Simulation summary

Task: estimate the B2GP-PLYP-D3(BJ)//ωB97X-D3(BJ) result for the gas-phase dissociative ionization e⁻ + SeH(SMe) → Se(SMe)⁺ + H + 2 e⁻ (remark: not checked against measurements).
Answer: thermochemical reaction threshold ΔE(0 K) 11.11 eV

Task: estimate the harmonic transition-state theory on r²SCAN+rVV10//rev-vdW-DF2 result for the reaction TiCp2* → Ti(cyclo[CCHCHCHCH])(Cp)* + H* on Si-terminated C54-TiSi2(111) (remark: the same calculation in rev-vdW-DF2 missed its lab check on barriers).
Answer: log10 k_fwd (s⁻¹) at 200 °C 6.9, log10 k_fwd (s⁻¹) at 300 °C 7.8, log10 k_fwd (s⁻¹) at 400 °C 8.4 and log10 of the site-normalized backward rate constant in s⁻¹ at unit coverages, 300 °C 3.7

Q: What does PBEsol on HSE06 geometries give for F_O-H_i in quartz (silicon(IV) oxide) [P3221, No. 154] (charge -1, spin 1/2, about C1 symmetry, nucleus: O with 2 Si at 1.59 to 1.68 Å, 3.62 Å from the atom with the most spin) (remark: this charge is never the stable one)?
A: The isotropic ¹⁷O HFCC is -12.8 MHz, the ¹⁷O anisotropic hfi parameter (A∥ − a)/2 is -2.83 MHz, the electric quadrupole interaction constant eQV_zz/h of O-17 is -5.23 MHz and the integrated spin magnetization in the atom's Voronoi volume is 0.024 electrons.

Q: What does HSE06-D3(BJ)//r²SCAN+rVV10 give for bis(ethylcyclopentadienyl)ruthenium adsorbed on a full inhibitor layer of aniline (bound by aniline + OH* → C6H6N* + H2O; 4.2 per nm²) on amorphous HfO2 film surface with an areal OH density of 6.7/nm² (1.19 nm² periodic slab model) (remark: not checked against measurements; one patch of a glass that a learned potential made)?
A: The adsorption energy of the intact molecule, negative when bound is -0.84 eV.

Q: What does DFT (r2SCAN) give for a Zn atom (bonded to 4 O; 2.36 Å from the defect) at interstitial H (charge +1; as a hydroxyl; nearest metals Zn at 2.4 Å, Ga at 2.4 Å, Ga at 2.5 Å, Ga at 2.5 Å and Zn at 2.6 Å) in amorphous In-Ga-Zn oxide (In:Ga:Zn = 1:3:6) (remark: such values missed their lab check; a learned potential made the glass; includes a lasting rearrangement of the glass)?
A: The ⁶⁷Zn NMR quadrupolar coupling parameter C_Q is 18.5 MHz and the quadrupolar asymmetry parameter η_Q is 0.39.

Task: estimate the ωB97M-V/C-PCM//B3LYP-D4 result for the aqueous cleavage of the Si-N bond of Si(OSiH3)2(NH2)-NHSiH3 (a cluster model of silicon oxynitride) by HF with H3O⁺ (3 further explicit waters, etchant at 1 mol/L, its parts already together, associative path) (remark: this method missed its lab check).
Answer: ΔG of the reactant complex vs. separated reactants (25 °C) -23.0 kJ mol⁻¹, free energy of TS1 with respect to the isolated reactants at 25 °C (Si–F formation with 2 H transfers) -2.1 kJ mol⁻¹, Gibbs free energy of the first intermediate (adduct) relative to the separated reactants at 25 °C -46.5 kJ mol⁻¹, relative free energy of the second transition structure (H transfer) at 25 °C, with the sum of the isolated reactants set to zero -29.9 kJ mol⁻¹, ΔG(separated reactants → adduct Int2) at 25 °C -66.7 kJ mol⁻¹ and Gibbs energy ΔG of transition state 3 (silicon–oxygen bond formation) at 25 °C with respect to the reactants at infinite separation -49.0 kJ mol⁻¹

Q: What does r²SCAN+rVV10 give for a full inhibitor layer of (dimethylamino)dimethyl(octyl)silane (bound by SiMe2(nOct)(NMe2) → SiC11H26N* + CH3*) on bare W(110) (1.48 nm² cell, 1.3 molecules per nm²) (remark: this form may be reached only by further steps)?
A: The largest opening diameter after removal of the most weakly bound molecule is 4.1 Å, the van der Waals footprint of the molecules as a fraction of the surface area is 0.95, the maximum opening diameter is 1.2 Å and the mean vertical distance from the surface to the molecules' topmost atoms is 7.8 Å.

Task: estimate the r²SCAN+rVV10//rev-vdW-DF2 result for *AlH(CH3)2Cl → *AlH(CH3)2 + *Cl on Al3Ti(110) (Al-terminated) (remark: the same calculation in rev-vdW-DF2 missed its lab check).
Answer: E_a from the adsorbed reactant 0.22 eV